crystal  symmetry  case  theory  longest center-to-vertex distance in the Mg coordination polyhedron [angstrom]  mean lateral strain ε_lat [%]
MgSn2O3  P21/m  under uniaxial strain of +1.2% in the [010] direction  PBE+D3(BJ)  2.044  -0.570